First-principles data

| Compound | Symmetry | Functional | Volume [Å³/atom] |
|---|---|---|---|
| HfTiN2 | R3m | rVV10 | 14 |